DFT results

| formula | space group | case | theory | WF [eV] | experiment |
|---|---|---|---|---|---|
| W | Im-3m | (110) surface, 4.5 Å film | RPBE | 4.40 | work function = 5.25 eV (bcc, single crystal, (110) face, field emission retarding potential) |